DFT results

DFT (PBEsol) gives a neutral Li interstitial in Li2VF6 (P42/mnm) (36-atom cell) a net spin magnetic moment per cell of 5 μB and a maximum local spin moment of 1.010 μB.
r2SCAN+D3(BJ) gives a sheet of RuSe2 (C2/m) (2 layers) a cleaving energy of 0.48 J/m^2.